{"formula": "CuRuYLa", "case": "film, in (110) orientation,, ≈7-Å-thick layer", "xc": "r2SCAN", "work function [eV]": 3.15}
{"formula": "CaZrO₃ (calcium zirconium oxide)", "case": "film, in (010) orientation,, thickness: approx. 10 Å, indexing: ordered cell", "xc": "r2SCAN", "ionization energy [eV]": 3.20}
{"formula": "Pt3NiSe8", "sg": "R-3m", "case": "Cl substituting for Se (next to 3 Pt), 1 in 32", "xc": "r2SCAN+D3(BJ)", "lattice constant a [Å]": 7.277, "lattice constant c [Å]": 17.02, "mean distance from the doped site to its 3 nearest neighbours [Å]": 2.531, "change in volume per atom [%]": -0.209}
{"formula": "CrWV₃", "sg": "C2/m", "case": "(001)-oriented surface, 11.7 Å thick film", "xc": "N12", "work function [eV]": 3.45}